First-principles data

When interstitial Au in α-GeTe [R3m] is calculated with r2SCAN+rVV10, the QTAIM charge of the Au atom with the defect in the +1 charge state is -0.39 e.
When the reaction Mo(acac)* → Mo* + acac* on Mo(111) (acac: acetylacetonate) is calculated with optB88-vdW//rev-vdW-DF2 (remark: this method puts whole depositions too far uphill), the reaction energy relative to isolated adsorbed species, without coadsorbate interactions is -0.13 eV.
When S substituting for Ni at the Σ3 (111)[1-10] symmetric tilt grain boundary in CsCl-type NiAl (1.76 solute atoms per nm²) is calculated with r2SCAN (remark: not checked against measurements), the energy of segregation from the same kind of site in bulk NiAl to the most stable site (negative if bound) is -1.56 eV.
We ran r2SCAN+rVV10//rev-vdW-DF2 on SiH3SiH2 on Ru(0001) in the presence of preadsorbed acac (2.5 ligands/nm²) (1.59 nm² cell, acac: acetylacetonate) (remark: the same calculation in rev-vdW-DF2 missed its lab check on clean surfaces; an adsorbate has partly split; an adsorbed state may be short-lived; the clean surface's cell may differ in width) and found that its change in adsorbate binding energy from the clean surface (positive = weakened, negative = strengthened) is 1.17 eV.
We ran transition-state theory on r2SCAN+rVV10 on bis(ethylcyclopentadienyl)ruthenium adsorbed on a full inhibitor layer of butylphosphonic acid (bound by BuPO3H2 + OH* → PC4H10O3* + H2O; 3.4 per nm²) on amorphous SiO2 film surface with an areal OH density of 4.1/nm² (1.45 nm² supercell, gas pressure 10 Pa) (remark: not checked against measurements; one patch of a glass that a learned potential made; the slab has a lower form; with estimated vibrations) and found that its base-10 logarithm of the equilibrium fractional coverage of the intact adsorbate at 250 °C, without reactions is -7.8.
When slip by 1/6[11-2] on (111) in SiC [F-43m] (in the glide set, with 2×10²⁰ free electrons per cm³) is calculated with r2SCAN (remark: not checked against measurements), the unstable stacking fault energy γ_usf with relaxation only normal to the slip plane is 3071 mJ/m², the normalized displacement at the GSFE curve maximum, with atoms relaxed only normal to the fault plane is 0.5, the peak restoring shear stress from the GSFE curve, normal-only relaxation is 54.81 GPa and the generalised stacking fault energy at complete slip, with relaxation restricted to the normal direction is 27.4 mJ/m².
We ran r2SCAN+rVV10//rev-vdW-DF2 on AlH2I(ads) → AlHI(ads) + H(ads) on Al-terminated γ-TiAl(110) (remark: the same calculation in rev-vdW-DF2 missed its lab check; the slab's lower magnetic state isn't used) and found that its transition-state energy referenced to the vapor-phase reactant is -2.36 eV.
We ran PBEsol on HSE06 geometries on a vacancy of O next to a vacancy of O in wurtzite ZnO [P63mc] (charge +1, spin 1/2, about C1 symmetry, nucleus: O with 4 Zn at 1.95 to 1.99 Å, 1.95 Å from the atom with the most spin) (remark: this charge is never the stable one) and found that its ¹⁷O Fermi contact term is -14.0 MHz, its anisotropic part b of the ¹⁷O hyperfine interaction (A∥ = a_iso + 2b) is -3.60 MHz, its CQ(¹⁷O) is -0.82 MHz and its integrated spin magnetization in the atom's Voronoi volume is 0.024 electrons.
We ran PBEsol on r2SCAN geometries on an Y atom dissolved interstitially in amorphous SiO2 (defect charge 0, energetically preferred site of each cell, arithmetic mean over cells) (remark: not checked against measurements; a learned potential made the glass) and found that its solution energy referenced to bulk Y is 0.43 eV and its solution energy relative to an isolated Y atom is -4.18 eV.
We ran r2SCAN ΔSCF on r2SCAN+rVV10 geometries on a surface Si atom (bonded to 4 Ni and Si, and to Al of the adsorbate; 0.2 Å above the adsorbate-free surface's top heavy atom) beside intact adsorbed AlCl3 on bare, unpassivated NiSi(010) (space group No. 62, Pnma setting, b shortest) (adsorbate coverage of 0.89 per nm²) (remark: its lab check passed, but had no case like this; the thin slab distorts; the surface is metastable, as it has a lower form) and found that its Si 2p3/2 core-level binding energy relative to EF (calibrated against one experimental peak) is 98.88 eV, its Si 2p3/2 binding energy shift relative to the substrate peak is -0.69 eV, its initial-state component of the Si 2p3/2 binding energy shift with respect to the substrate line is -0.67 eV and its Si 2p3/2 final-state shift vs. the substrate line is -0.02 eV.
When polar orthorhombic HfO2 whose cation sites are 3.12% Y and 3.12% Sc, with 1.56% of the O sites vacant to compensate (mechanically free, single Hf30YScO63 SQS, monodomain, long axis as 1, polarization as 3, sign of P taken from the fluorite reference) is calculated with PBEsol (remark: not checked against measurements), the piezoelectric strain constant d33 is -1.9 pm/V, the piezoelectric strain constant d31 is -2.3 pm/V, the piezoelectric strain constant d32 is -1.8 pm/V, the piezoelectric strain constant d15 is -2.3 pm/V, the piezoelectric strain constant d24 is 7.8 pm/V and the substrate-clamped piezoelectric response d33,f along c is -3.18 pm/V.
When the reaction O-H* + O-Zr(NMe2)3* → (O)2Zr(NMe2)2* + HNMe2 (later ligand exchange; following O-H* + Zr(NMe2)4 → O-Zr(NMe2)3* + HNMe2; the grafted Zr is bonded to one O and one OH of the surface) on OH-covered a-InGaZnO4 with 6.9 OH nm⁻² (1.16 nm² supercell) is calculated with r2SCAN+rVV10 (remark: one patch of a glass that a learned potential made; the saddle may be that of another motion), the zero-point correction to the activation barrier (from an intermediate) is 0.01 eV.
When the gas-phase reaction InF3(OMe2) → InF3 + Me2O is calculated with CCSD(T)//PBE0-D3(BJ), the bond dissociation enthalpy at 298 K is 117.8 kJ mol⁻¹.
We ran PBEsol on r2SCAN geometries on the mean line of the regular N atoms inside the electrode in a stack of amorphous Ta2O5 between TiN(001) electrodes with 5.2 more O per nm² (remark: one small model of the interface) and found that its atom-to-atom standard deviation σ of the N 1s chemical shift (initial state) is 0.02 eV.
When H atom transfer from adsorbed CH3CHCHC(CH3)O to the Al-terminated θ-CuAl2(001) surface, leaving CH3CCHC(CH3)O* is calculated with optB88-vdW//rev-vdW-DF2 (remark: the same calculation in rev-vdW-DF2 missed its lab check), the activation energy from the adsorbed reactant is 1.07 eV and the transition-state energy referenced to the vapor-phase reactant is -1.39 eV.
When a C atom (in CH3AlCl; bonded to 3 H and Al) of reacted AlMe2Cl (split into CH3AlCl (on Al and N) and CH3 (on Al)) on clean AlN(10-10) (adsorbate coverage of 1.08 per nm²) is calculated with HSE06 ΔSCF on r2SCAN+rVV10 geometries (remark: not checked against measurements; other products may be lower), the C 1s XPS chemical shift vs. gas-phase Al(CH3)2Cl (its C bonded to 3 H and Al) is -1.57 eV.
We ran HISS on H interstitial defect in the vicinity of the monoclinic HfO2(001)/a-SiO2 interface (2.3 Å from interface 2 on the monoclinic HfO2 side, bound to 1 O in charge state +1 and 2 Hf in charge state -1) (remark: one site in one model; its depth differs with its charge; the same calculation in HSE06 missed its lab check) and found that its effective correlation energy U_eff at charge state 0 is -4.40 eV.
We ran HSE06 on r2SCAN+rVV10 geometries on antipolar Pbca-ZrO2 with 6.25% of the host cations replaced by germanium (fully relaxed Zr30Ge2O64 supercell, one special quasi-random structure) (remark: not checked against measurements) and found that its energy relative to the polar o-phase (Pca2_1) is 27.2 meV per formula unit.
When the gas-phase dissociation IrMe(CO)4 → Ir(CO)4 + CH3 is calculated with ωB97M-V//ωB97X-D3(BJ) (remark: not checked against measurements), the 0 K bond dissociation energy is 2.37 eV.
We ran rev-vdW-DF2 on SiF2I2(ads) → SiF2I(ads) + I(ads) on Si-terminated Mo3Si(110) (remark: not checked against measurements) and found that its reaction energy relative to isolated adsorbed species, without coadsorbate interactions is -0.66 eV.
When a pair of neutral Xe and La atoms in vacuum (lowest unrestricted SCF solution located) is calculated with scalar-relativistic Hartree-Fock (remark: unlike r2SCAN's), the 2M_S at R = 0.9 Å is 1, the 2M_S at R = 1.8 Å is 3, the 2M_S at R = 2.6 Å is 3 and the 2M_S at R = 2.8 Å is 3.
When the initial complex formed by RuF5 and Si2H6 en route to Ru(SiH3)F4 and SiH3F via gas-phase silylation (quartet state) is calculated with ωB97M-V//ωB97X-D3(BJ) (remark: not checked against measurements), the relative enthalpy ΔH at 298 K (isolated reactants taken as zero) is -82.1 kJ mol⁻¹.
We ran ωB97M-V/SMD//B3LYP-D4 with 12 explicit outer waters on the complexation reaction [TiO(OH)4]²⁻ + H4SiO4 = [Ti(H3SiO4)(OH)5]²⁻ in water (ligand, in any protonation state: silicate) (remark: not checked against measurements, and ωB97M-V/SMD's mean absolute error on binding constants is 1.8 log units) and found that its common logarithm of the reaction equilibrium constant at 25 °C is 3.8 and its ΔrG° at 25 °C is -21.9 kJ mol⁻¹.
When N_O at the 180° (100) domain wall in tetragonal PbTiO3 (epitaxially strained to SrTiO3 (a and b fixed), charge state q = -1, defect at fractional coordinates (0, 0.5, 0.5) of the non-polar parent cell, one defect per 65 Å² of wall, planar wall motion) is calculated with HSE06 on r2SCAN+rVV10 geometries (remark: not checked against measurements; uncorrected for its images' field, which can attract the wall; may not be converged with the cell's length), the barrier to the wall stepping through the defect in the more favorable direction is 0.349 eV, the Eb (wall step through the defect, harder direction) is 0.379 eV, the ΔE_barrier for the DW to pass the defect, overall, easier direction is 0.444 eV and the overall migration barrier of the domain wall past the defect in the harder direction is 0.444 eV.
We ran rev-vdW-DF2 on the reaction Ru(acac)2(CO)2(g) + 4/3 Al(CH3)3(g) → RuAl(s) + 1/3 Al(acac)(CH3)2(g) + 5/3 CH3CCC(CH3)O(g) + 17/6 CO(g) + 5/2 CH4(g) + 5/6 H2O(g) (acac: acetylacetonate) (remark: this method missed its lab check, putting depositions too far uphill) and found that its E_elec(products) − E_elec(reactants) is 3.45 eV, its Gibbs free energy of reaction at 200 °C and 1 bar partial pressure of each gas is -1.02 eV, its Gibbs free energy of reaction at 300 °C and 1 bar partial pressure of each gas is -1.88 eV and its Gibbs free energy of reaction at 400 °C and 1 bar partial pressure of each gas is -2.72 eV.
When TaCl adsorbed on N-terminated ε-TaN(10-11) is calculated with rev-vdW-DF2, the nearest-neighbour Ta_ads–N_surf distance is 2.00 Å, the shortest bond from adsorbate Ta to surface Ta is 2.84 Å and the adsorbate Ta–Cl bond length is 2.31 Å.
We ran HSE06 on r2SCAN+rVV10 geometries on substitutional La_Hf defect at the (100) 180° domain wall of Pca2_1 Hf0.5Zr0.5O2 (with the tetragonal pattern reversed and the polar layers in register, cations ordered in planes that alternate along c, charge -1, defect at (0, 0, 0) of the non-polar parent's cell, one defect per 51 Å² of wall, wall moving with oxygen crossing the cation plane) (remark: not checked against measurements; the wall slides freely from some places; uncorrected for its images' field, which can attract the wall) and found that its ΔE_barrier for the DW to pass the defect, overall, easier direction is 0.488 eV and its overall migration barrier of the domain wall past the defect in the harder direction is 0.555 eV.
We ran HSE06 on r2SCAN geometries on a Ga atom (bonded to 5 O; 3.50 Å from the defect) at an O vacancy holding one H (charge +1; as H on metal; the missing O was bonded to 3 In; nearest metals In at 2.0 Å, In at 2.2 Å, In at 2.2 Å, Ga at 3.0 Å and Zn at 3.1 Å) in amorphous In-Ga-Zn oxide (In:Ga:Zn = 4:2:3) (remark: such values missed their lab check; a learned potential made the glass) and found that its ⁷¹Ga C_Q is 13.1 MHz.
When (cyclopentadienyl)tris(dimethylamido)hafnium adsorbed on a full inhibitor layer of benzenethiol (bound by PhSH → C6H5S* + ½ H2; 5.4 per nm²) on Cu (111), bare (1.48 nm² supercell, gas pressure 10 Pa) is calculated with transition-state theory on rev-vdW-DF2//r2SCAN+rVV10 (remark: not checked against measurements; with estimated vibrations), the base-10 logarithm of the equilibrium fractional coverage of the intact adsorbate at 250 °C, without reactions is -10.3.
When the reaction Hf* + 4 F* + 4 SiBr4(g) → Hf vacancy + HfBr4(g) + 4 SiFBr3(g) at a top Hf atom (originally bonded to 6 F) on HfF4 (amorphous) (1.39 nm² supercell) is calculated with RPBE//r2SCAN+rVV10 (remark: r2SCAN+rVV10 missed its lab check on which materials etch; one site of one small amorphous model), the overall reaction energy per removed atom is -0.18 eV.
When the band of the bend of SiH bonded to two Si and Sn (the lower in wavenumber of 2 such; one mode per cell) at the reacting site after the step SiH4(g) → SiH3* + H* (at the two atoms of one dimer (bare Si and bare Sn)) on clean Si(001)-2×1 (2.4 nm² cell) is calculated with rev-vdW-DF2 (remark: the product may have lower forms), the ν̃_harm is 546 1/cm.
We ran PBEsol on polar orthorhombic (Pca21) HfO2 with Si on 6.25% of the cation sites ((001) film at +1% biaxial strain, one quasi-random Hf30Si2O64 cell, uniform polarization reversal with the polar and spacer layers swapping roles) (remark: not checked against measurements; the polar phase is strongly distorted) and found that its transition-state energy for polarization switching, relative to the initial polar state is 8.1 meV per formula unit, its reaction energy of polarization switching, E_final − E_initial, without dopant rearrangement is -1.1 meV per formula unit and its spontaneous polarization Ps (half the switched charge along c) is 36.1 μC/cm2.